Simulation summary

| Crystal | Symmetry | Functional | Remark | Result |
|---|---|---|---|---|
| ordered Ta3.5Nb0.5Pt | Amm2, #38 | MACE-MPA-0 (machine-learned potential) | - | G_H 57.78 GPa; Young's modulus (Voigt–Reuss–Hill average) 158.4 GPa; highest Γ-point phonon frequency of the simulation cell 184.1 cm^-1; excess enthalpy over a mechanical mixture of Fmmm Nb4Pt and Fmmm Ta4Pt -0.792 meV/atom; Hill-averaged Poisson ratio 0.371; aggregate compressional wave velocity V_P 4.130 km/s |
| bismuth indate (BiInO3) | R3c, #161 | r²SCAN | - | G_H 33.30 GPa; Young's modulus (Voigt–Reuss–Hill average) 89.54 GPa; elastic modulus C11 179.0 GPa; elastic modulus C12 116.2 GPa; elastic modulus C13 49.22 GPa |
| HfTi2VN4 | P3m1 | MACE-MPA-0 (machine-learned potential) | - | G_H 150.0 GPa; Young's modulus (Voigt–Reuss–Hill average) 376.6 GPa; elastic modulus C11 491.1 GPa; elastic modulus C12 145.6 GPa; elastic modulus C13 132.3 GPa; elastic modulus C33 505.6 GPa |
| In3BP4 | P-4m2, #115 | GGA-PBEsol | - | G_H 36.70 GPa; Young's modulus (Voigt–Reuss–Hill average) 95.44 GPa; elastic modulus C11 129.4 GPa; elastic modulus C12 39.23 GPa; elastic modulus C13 62.32 GPa |
| scheelite-type BaMoO4 | I41/a | r²SCAN | - | G_H 25.90 GPa; Young's modulus (Voigt–Reuss–Hill average) 68.44 GPa; elastic modulus C11 98.05 GPa; elastic modulus C12 57.02 GPa; elastic modulus C13 45.39 GPa; elastic modulus C33 86.79 GPa |
| RbYIn2Cl6 | R3 | SevenNet-0 (machine-learned potential) | - | G_H 2.59 GPa; Young's modulus (Voigt–Reuss–Hill average) 7.40 GPa; elastic modulus C11 26.04 GPa; elastic modulus C12 22.01 GPa; elastic modulus C13 13.02 GPa; elastic modulus C33 15.46 GPa |
| VMoF6 | R-3, #148 | GGA-PBEsol | - | G_H 26.56 GPa; Young's modulus (Voigt–Reuss–Hill average) 59.68 GPa; elastic modulus C11 54.73 GPa; elastic modulus C12 -9.28 GPa; elastic modulus C13 26.91 GPa; elastic modulus C33 76.33 GPa |
| BaLaCu2Sb2 | P-3m1, #164 | PET-MAD-S 1.6 (machine-learned potential) | - | G_H 32.78 GPa; Young's modulus (Voigt–Reuss–Hill average) 82.51 GPa; elastic modulus C11 110.7 GPa; elastic modulus C12 41.23 GPa; elastic modulus C13 34.95 GPa; elastic modulus C33 78.15 GPa |
| AuAlSeS | P-1, #2 | PET-OMat-S (machine-learned potential) | - | G_H 30.50 GPa; Young's modulus (Voigt–Reuss–Hill average) 79.02 GPa; highest Γ-point phonon frequency of the simulation cell 400.3 cm^-1; excess enthalpy over a mechanical mixture of C2/c AuAlS2 and C2/c AuAlSe2 14.87 meV/atom; Hill-averaged Poisson ratio 0.296; aggregate compressional wave velocity V_P 3.986 km/s |
| IrGa2 | Immm, #71 | MACE-MPA-0 (machine-learned potential) | - | G_H 22.20 GPa; Young's modulus (Voigt–Reuss–Hill average) 62.65 GPa; highest Γ-point phonon frequency of the simulation cell 190.9 cm^-1; Hill-averaged Poisson ratio 0.411; aggregate compressional wave velocity V_P 3.733 km/s; aggregate shear-wave velocity V_S 1.452 km/s |
| BaTiAs2O8 | P-3, #147 | MACE-MPA-0+D3(BJ) (machine-learned potential) | - | G_H 23.60 GPa; Young's modulus (Voigt–Reuss–Hill average) 59.07 GPa; elastic modulus C11 90.72 GPa; elastic modulus C12 14.94 GPa; elastic modulus C13 31.04 GPa; elastic modulus C33 40.27 GPa |
| ordered Mg0.75Cd0.25ZnZr | I4mm, #107 | SevenNet-l3i5 (machine-learned potential) | doubtful: it relaxed to a cell whose proportions differ from the given one's by over 8% | G_H 16.39 GPa; Young's modulus (Voigt–Reuss–Hill average) 45.29 GPa; highest Γ-point phonon frequency of the simulation cell 232.9 cm^-1; Hill-averaged Poisson ratio 0.381; aggregate compressional wave velocity V_P 3.900 km/s; aggregate shear-wave velocity V_S 1.710 km/s |
| B5N4As | I-4 | PET-OMAD-S (machine-learned potential) | - | G_H 264.5 GPa; Young's modulus (Voigt–Reuss–Hill average) 609.5 GPa; elastic modulus C11 596.2 GPa; elastic modulus C12 133.3 GPa; elastic modulus C13 145.0 GPa; elastic modulus C33 589.4 GPa |
| dolomite-type SrMgC2O6 | - | SevenNet-l3i5 (machine-learned potential) | - | G_H 34.60 GPa; Young's modulus (Voigt–Reuss–Hill average) 90.76 GPa; elastic modulus C11 173.1 GPa; elastic modulus C12 65.15 GPa; elastic modulus C13 50.95 GPa; elastic modulus C33 88.15 GPa |
| Ti4LiAg | P4/mmm, #123 | MACE-MPA-0 (machine-learned potential) | - | G_H 24.58 GPa; Young's modulus (Voigt–Reuss–Hill average) 65.84 GPa; elastic modulus C11 167.0 GPa; elastic modulus C12 20.81 GPa; elastic modulus C13 49.51 GPa; elastic modulus C33 72.55 GPa |
| K2ZrH6 | P-62m, #189 | PET-OMat-S+D3(BJ) (machine-learned potential) | - | G_H 26.33 GPa; Young's modulus (Voigt–Reuss–Hill average) 64.59 GPa; elastic modulus C11 65.95 GPa; elastic modulus C12 21.17 GPa; elastic modulus C13 17.46 GPa; elastic modulus C33 120.3 GPa |